First-principles data

non-crystalline Si-Ge-Ti-Ba-O (cation ratio Si:Ge:Ti:Ba = 50:22:22:6); r2SCAN (remark: a learned potential made the glass); static dielectric constant: 7.091
amorphous In66Sn23Hf11 oxide; r2SCAN (remark: a learned potential made the glass); static dielectric constant: 15.980
amorphous Ge28Sn14Se58; r2SCAN (remark: a learned potential made the glass); static dielectric constant: 19.537
non-crystalline germanium-silicon-selenium (43 at.% Ge, 17 at.% Si and 40 at.% Se); r2SCAN (remark: a learned potential made the glass); static dielectric constant: 15.971
non-crystalline Hf35.7Zr2.3O34.1N27.9; r2SCAN (remark: a learned potential made the glass); static dielectric constant: 25.205
amorphous As39S40Se21; r2SCAN (remark: a learned potential made the glass); static dielectric constant: 8.832
non-crystalline Sr-doped SiO2 (13 cation % Sr); r2SCAN (remark: a learned potential made the glass); static dielectric constant: 5.280
non-crystalline Si25.9Ca10.9B5O34.4N23.9; r2SCAN (remark: a learned potential made the glass); static dielectric constant: 8.435
non-crystalline Si-doped Ta2O5 (12 cation % Si); r2SCAN (remark: a learned potential made the glass); static dielectric constant: 16.171
amorphous Zn57In18Ga17Sn8 oxide; r2SCAN (remark: a learned potential made the glass); static dielectric constant: 13.636
non-crystalline silicon-nitrogen-oxygen-hydrogen (70 at.% Si, 13 at.% N, 9 at.% O and 8 at.% H, density 2.172 g/cm³); r2SCAN (remark: a learned potential made the glass); static dielectric constant: 11.915
amorphous Ge37Sb25S38; r2SCAN (remark: a learned potential made the glass); static dielectric constant: 20.476
amorphous Si56Y31B13 oxide; r2SCAN (remark: a learned potential made the glass); static dielectric constant: 7.547
non-crystalline Al-Ba-O (cation ratio Al:Ba = 75:25); r2SCAN (remark: a learned potential made the glass); static dielectric constant: 10.173
non-crystalline germanium-tellurium-sulfur (38 at.% Ge, 26 at.% Te and 36 at.% S); r2SCAN (remark: a learned potential made the glass); static dielectric constant: 15.076
non-crystalline arsenic-sulfur (45 at.% As and 55 at.% S); r2SCAN (remark: a learned potential made the glass); static dielectric constant: 10.676
amorphous Si66Al16La9Mg9 oxynitride with 26% N; r2SCAN (remark: a learned potential made the glass); static dielectric constant: 8.596
amorphous Sn45Ga37In18 oxide; r2SCAN (remark: a learned potential made the glass); static dielectric constant: 13.784
non-crystalline Zn/Al-doped In2O3 (8 cation % Zn and 6 cation % Al); r2SCAN (remark: a learned potential made the glass); static dielectric constant: 15.670
non-crystalline Zn-Mg-In-O (cation ratio Zn:Mg:In = 69:17:14); r2SCAN (remark: a learned potential made the glass); static dielectric constant: 12.361
non-crystalline germanium-arsenic-selenium (31 at.% Ge, 19 at.% As and 50 at.% Se); r2SCAN (remark: a learned potential made the glass); static dielectric constant: 12.986
non-crystalline La-doped HfO2 (9 cation % La); r2SCAN (remark: a learned potential made the glass); static dielectric constant: 20.235
glassy AlBSiON (31.6 at.% Al, 5.3 at.% B, 3.6 at.% Si, 53.6 at.% O and 6 at.% N); r2SCAN (remark: a learned potential made the glass); static dielectric constant: 8.036
non-crystalline Si-B-P-O (cation ratio Si:B:P = 52:36:12); r2SCAN (remark: a learned potential made the glass); static dielectric constant: 3.996
amorphous Zn75Sn16Ge9 oxide; r2SCAN (remark: a learned potential made the glass); static dielectric constant: 12.572
amorphous Hf82W18 oxide; r2SCAN (remark: a learned potential made the glass); static dielectric constant: 16.166
amorphous Al67Si17La16 oxide; r2SCAN (remark: a learned potential made the glass); static dielectric constant: 10.124
amorphous Si67C33 at 2.376 g/cm³; r2SCAN (remark: a learned potential made the glass); static dielectric constant: 15.550
non-crystalline Zn-Sn-Ga-In-O (cation ratio Zn:Sn:Ga:In = 28:27:24:21); r2SCAN (remark: a learned potential made the glass); static dielectric constant: 13.682
amorphous Sb18In12Ge11Te59; r2SCAN (remark: a learned potential made the glass); static dielectric constant: 40.572
non-crystalline indium-germanium-tellurium-selenium (14 at.% In, 25 at.% Ge, 29 at.% Te and 32 at.% Se); r2SCAN (remark: a learned potential made the glass); static dielectric constant: 19.983
non-crystalline Zr-La-O (cation ratio Zr:La = 65:35); r2SCAN (remark: a learned potential made the glass); static dielectric constant: 23.551